When tetragonal ordered AuBr₀.₅I₀.₅ (P4̄2₁m, no. 113) is calculated with HSE06+D3(BJ), the lowest optical phonon at the zone centre (negative if imaginary) is 23.79 cm⁻¹.
We ran DFT (PBEsol) on ZnLa2 (Cmcm) (on the lattice of MgLa2) and found that its lowest optical phonon at the zone centre (negative if imaginary) is 25.09 cm⁻¹.
We ran DFT (PBEsol) on hexagonal ScMnPb (P6₃/mmc, no. 194) and found that its lowest optical phonon at the zone centre (negative if imaginary) is 67.06 cm⁻¹.
When monoclinic Ga₃BN₂P₂ (Pm, no. 6) is calculated with PET-OMat-S (machine-learned potential), the lowest optical phonon at the zone centre (negative if imaginary) is 97.05 cm⁻¹.